{"formula": "trigonal RuVNbC", "sg": "P-3m1", "xc": "MACE-MPA-0 (machine-learned potential)", "single-crystal elastic constant C44 [GPa]": 48.91, "ν (Hill average)": 0.354, "longitudinal wave velocity of the polycrystalline aggregate [km s⁻¹]": 6.208, "v_t (polycrystal) [km s⁻¹]": 2.949, "Debye temperature derived from elastic moduli [K]": 421.4}
{"formula": "tetragonal CoZr2As4", "sg": "P-4m2", "xc": "PET-OMat-S (machine-learned potential)", "single-crystal elastic constant C44 [GPa]": 52.92, "ν (Hill average)": 0.336, "longitudinal wave velocity of the polycrystalline aggregate [km s⁻¹]": 4.897, "v_t (polycrystal) [km s⁻¹]": 2.435, "Debye temperature derived from elastic moduli [K]": 309.8}
{"formula": "tetragonal HfGeSe", "sg": "P4/nmm", "xc": "GGA-PBEsol", "single-crystal elastic constant C44 [GPa]": 85.09, "ν (Hill average)": 0.233, "longitudinal wave velocity of the polycrystalline aggregate [km s⁻¹]": 4.807, "v_t (polycrystal) [km s⁻¹]": 2.838, "Debye temperature derived from elastic moduli [K]": 355.5}
{"formula": "trigonal Ga6P4AsSb", "sg": "P3m1", "xc": "GGA-PBEsol", "single-crystal elastic constant C44 [GPa]": 35.51, "ν (Hill average)": 0.260, "empirical Vickers hardness estimate [GPa]": 6.280, "longitudinal wave velocity of the polycrystalline aggregate [km s⁻¹]": 5.232, "v_t (polycrystal) [km s⁻¹]": 2.979, "Debye temperature derived from elastic moduli [K]": 352.8}
{"formula": "tetragonal ZnAgSbO4", "sg": "I-4", "xc": "MACE-MPA-0 (machine-learned potential)", "single-crystal elastic constant C44 [GPa]": 18.70, "ν (Hill average)": 0.339, "longitudinal wave velocity of the polycrystalline aggregate [km s⁻¹]": 3.600, "v_t (polycrystal) [km s⁻¹]": 1.776, "Debye temperature derived from elastic moduli [K]": 230.5}
{"formula": "tetragonal WHfGe2Si2", "sg": "P4mm", "xc": "PET-OMAD-S (machine-learned potential)", "single-crystal elastic constant C44 [GPa]": 134.4, "ν (Hill average)": 0.229, "longitudinal wave velocity of the polycrystalline aggregate [km s⁻¹]": 5.404, "v_t (polycrystal) [km s⁻¹]": 3.203, "Debye temperature derived from elastic moduli [K]": 425.6}
{"formula": "rhombohedral Sn2GaCuO6", "sg": "R3", "xc": "SevenNet-l3i5 (machine-learned potential)", "single-crystal elastic constant C44 [GPa]": 31.51, "ν (Hill average)": 0.342, "longitudinal wave velocity of the polycrystalline aggregate [km s⁻¹]": 5.452, "v_t (polycrystal) [km s⁻¹]": 2.675, "Debye temperature derived from elastic moduli [K]": 392.8}
{"formula": "tetragonal ordered Sn0.5Ge1.5Pb3", "sg": "I-4m2", "xc": "MACE-MPA-0 (machine-learned potential)", "single-crystal elastic constant C44 [GPa]": 8.48, "ν (Hill average)": 0.381, "longitudinal wave velocity of the polycrystalline aggregate [km s⁻¹]": 2.371, "v_t (polycrystal) [km s⁻¹]": 1.038, "Debye temperature derived from elastic moduli [K]": 106.1}
{"formula": "tetragonal Pd7V", "sg": "I4/mmm", "xc": "MEAM (force field)", "single-crystal elastic constant C44 [GPa]": 80.98, "ν (Hill average)": 0.374, "longitudinal wave velocity of the polycrystalline aggregate [km s⁻¹]": 5.014, "v_t (polycrystal) [km s⁻¹]": 2.246, "Debye temperature derived from elastic moduli [K]": 308.6}
{"formula": "trigonal InLiSb", "sg": "P-3m1", "xc": "PET-MAD-S 1.6 (machine-learned potential)", "single-crystal elastic constant C44 [GPa]": 22.88, "ν (Hill average)": 0.240, "longitudinal wave velocity of the polycrystalline aggregate [km s⁻¹]": 3.683, "v_t (polycrystal) [km s⁻¹]": 2.154, "Debye temperature derived from elastic moduli [K]": 235.3}
{"formula": "cubic CuIr", "sg": "Pm-3m", "xc": "GGA-PBEsol", "single-crystal elastic constant C44 [GPa]": 160.0, "ν (Hill average)": 0.397}
{"formula": "rhombohedral AgSr2As", "sg": "R-3m", "xc": "PET-OMat-S (machine-learned potential)", "single-crystal elastic constant C44 [GPa]": 17.99, "ν (Hill average)": 0.243, "longitudinal wave velocity of the polycrystalline aggregate [km s⁻¹]": 3.229, "v_t (polycrystal) [km s⁻¹]": 1.882, "Debye temperature derived from elastic moduli [K]": 190.4}
{"formula": "SrCaSi", "sg": "F-43m", "xc": "HSE06 hybrid DFT", "single-crystal elastic constant C44 [GPa]": 16.51, "ν (Hill average)": 0.235, "longitudinal wave velocity of the polycrystalline aggregate [km s⁻¹]": 5.017, "v_t (polycrystal) [km s⁻¹]": 2.951, "Debye temperature derived from elastic moduli [K]": 300.9}
{"formula": "trigonal ordered Hg0.375Cd0.625S0.625Se0.375", "sg": "P3m1", "xc": "Stillinger-Weber (force field)", "single-crystal elastic constant C44 [GPa]": 27.68, "ν (Hill average)": 0.277, "longitudinal wave velocity of the polycrystalline aggregate [km s⁻¹]": 4.005, "v_t (polycrystal) [km s⁻¹]": 2.225, "Debye temperature derived from elastic moduli [K]": 249.0}
{"formula": "tetragonal Al5Cu4Ni", "sg": "P4/mmm", "xc": "PET-OMat-S (machine-learned potential)", "single-crystal elastic constant C44 [GPa]": 64.33, "ν (Hill average)": 0.395}
{"formula": "Ag3ScCl6", "sg": "R-3", "xc": "DFT-LDA", "single-crystal elastic constant C44 [GPa]": 11.75, "highest phonon frequency at q = 0 for the cell used in the calculation [1/cm]": 300.5, "ν (Hill average)": 0.394, "longitudinal wave velocity of the polycrystalline aggregate [km s⁻¹]": 3.813, "v_t (polycrystal) [km s⁻¹]": 1.593, "Debye temperature derived from elastic moduli [K]": 192.5}
{"formula": "hexagonal NiMg2Si", "sg": "P63/mmc", "xc": "MACE-MPA-0 (machine-learned potential)", "single-crystal elastic constant C44 [GPa]": 59.90, "ν (Hill average)": 0.224, "longitudinal wave velocity of the polycrystalline aggregate [km s⁻¹]": 6.667, "v_t (polycrystal) [km s⁻¹]": 3.975, "Debye temperature derived from elastic moduli [K]": 523.4}
{"formula": "tetragonal Al2SbBi", "sg": "P-4m2", "xc": "PET-OMAD-S (machine-learned potential)", "single-crystal elastic constant C44 [GPa]": 33.45, "ν (Hill average)": 0.263, "longitudinal wave velocity of the polycrystalline aggregate [km s⁻¹]": 3.960, "v_t (polycrystal) [km s⁻¹]": 2.244, "Debye temperature derived from elastic moduli [K]": 237.9}
{"formula": "NaNiCl3", "sg": "R-3", "xc": "GGA-PBEsol", "single-crystal elastic constant C44 [GPa]": 15.99, "maximum local spin moment [μ_B]": 1.463, "ν (Hill average)": 0.300, "longitudinal wave velocity of the polycrystalline aggregate [km s⁻¹]": 4.384, "v_t (polycrystal) [km s⁻¹]": 2.345, "Debye temperature derived from elastic moduli [K]": 284.8}
{"formula": "hexagonal Al3Zn2Sc", "sg": "P6/mmm", "xc": "PET-OMat-S (machine-learned potential)", "single-crystal elastic constant C44 [GPa]": 23.32, "ν (Hill average)": 0.325, "longitudinal wave velocity of the polycrystalline aggregate [km s⁻¹]": 5.328, "v_t (polycrystal) [km s⁻¹]": 2.714, "Debye temperature derived from elastic moduli [K]": 348.3}
{"formula": "Au6As2O6SeS", "sg": "R3", "xc": "MACE-MPA-0 (machine-learned potential)", "single-crystal elastic constant C44 [GPa]": 6.32, "ν (Hill average)": 0.383, "longitudinal wave velocity of the polycrystalline aggregate [km s⁻¹]": 2.179, "v_t (polycrystal) [km s⁻¹]": 0.948, "Debye temperature derived from elastic moduli [K]": 115.3}
{"formula": "tetragonal ordered Cd0.2Hg0.8Se", "sg": "I-4", "xc": "GGA-PBEsol", "single-crystal elastic constant C44 [GPa]": 22.16, "ν (Hill average)": 0.371, "longitudinal wave velocity of the polycrystalline aggregate [km s⁻¹]": 3.061, "v_t (polycrystal) [km s⁻¹]": 1.386, "Debye temperature derived from elastic moduli [K]": 152.0}
{"formula": "tetragonal ordered Cs0.5K0.5NaSe", "sg": "P4mm", "xc": "PET-OMAD-S+D3(BJ) (machine-learned potential)", "single-crystal elastic constant C44 [GPa]": 8.02, "ν (Hill average)": 0.307, "longitudinal wave velocity of the polycrystalline aggregate [km s⁻¹]": 3.249, "v_t (polycrystal) [km s⁻¹]": 1.716, "Debye temperature derived from elastic moduli [K]": 186.3}
{"formula": "tetragonal AgAuBaGe2", "sg": "I-4m2", "xc": "PET-OMat-S (machine-learned potential)", "single-crystal elastic constant C44 [GPa]": 36.66, "ν (Hill average)": 0.296, "longitudinal wave velocity of the polycrystalline aggregate [km s⁻¹]": 3.412, "v_t (polycrystal) [km s⁻¹]": 1.836, "Debye temperature derived from elastic moduli [K]": 212.8}
{"formula": "TaCr", "sg": "Pm-3m", "xc": "r2SCAN meta-GGA", "single-crystal elastic constant C44 [GPa]": 34.85, "ν (Hill average)": 0.391, "longitudinal wave velocity of the polycrystalline aggregate [km s⁻¹]": 4.832, "v_t (polycrystal) [km s⁻¹]": 2.046, "Debye temperature derived from elastic moduli [K]": 281.5}
{"formula": "trigonal Ni2LaBaAs2", "sg": "P-3m1", "xc": "SevenNet-l3i5 (machine-learned potential)", "single-crystal elastic constant C44 [GPa]": 28.10, "ν (Hill average)": 0.339, "longitudinal wave velocity of the polycrystalline aggregate [km s⁻¹]": 4.064, "v_t (polycrystal) [km s⁻¹]": 2.005, "Debye temperature derived from elastic moduli [K]": 237.5}
{"formula": "tetragonal AgLaSi", "sg": "I-4m2", "xc": "MACE-MPA-0 (machine-learned potential)", "single-crystal elastic constant C44 [GPa]": 27.13, "ν (Hill average)": 0.323, "longitudinal wave velocity of the polycrystalline aggregate [km s⁻¹]": 4.211, "v_t (polycrystal) [km s⁻¹]": 2.154, "Debye temperature derived from elastic moduli [K]": 249.3}
{"formula": "hexagonal ordered Ta0.5Nb0.5N", "sg": "P-62m", "xc": "PET-OMAD-S (machine-learned potential)", "single-crystal elastic constant C44 [GPa]": 189.1, "ν (Hill average)": 0.238, "longitudinal wave velocity of the polycrystalline aggregate [km s⁻¹]": 6.950, "v_t (polycrystal) [km s⁻¹]": 4.077, "Debye temperature derived from elastic moduli [K]": 611.6}
{"formula": "tetragonal PtPdCu8", "sg": "P4/m", "xc": "MACE-MPA-0 (machine-learned potential)", "single-crystal elastic constant C44 [GPa]": 77.66, "ν (Hill average)": 0.350, "longitudinal wave velocity of the polycrystalline aggregate [km s⁻¹]": 4.486, "v_t (polycrystal) [km s⁻¹]": 2.154, "Debye temperature derived from elastic moduli [K]": 308.4}
{"formula": "tetragonal BiLiSr", "sg": "I41md", "xc": "PET-OMat-S (machine-learned potential)", "single-crystal elastic constant C44 [GPa]": 12.37, "ν (Hill average)": 0.260, "longitudinal wave velocity of the polycrystalline aggregate [km s⁻¹]": 3.000, "v_t (polycrystal) [km s⁻¹]": 1.709, "Debye temperature derived from elastic moduli [K]": 180.0}
{"formula": "tetragonal K2NaOCl", "sg": "P4/mbm", "xc": "SevenNet-l3i5 (machine-learned potential)", "single-crystal elastic constant C44 [GPa]": 13.34, "ν (Hill average)": 0.229, "longitudinal wave velocity of the polycrystalline aggregate [km s⁻¹]": 4.505, "v_t (polycrystal) [km s⁻¹]": 2.670, "Debye temperature derived from elastic moduli [K]": 300.7}
{"formula": "Ti2VZn", "sg": "P4/mmm", "xc": "GGA-PBEsol", "single-crystal elastic constant C44 [GPa]": 62.88, "ħω_p (directional average) [eV]": 4.410, "bare in-plane plasma frequency ω_p,ab [eV]": 4.680, "Drude plasma frequency for light polarized along c [eV]": 3.813, "(ρλ)_avg over directions [10⁻¹⁶ Ω m²]": 7.819, "ab-plane ρ × λ [10⁻¹⁶ Ω m²]": 6.945}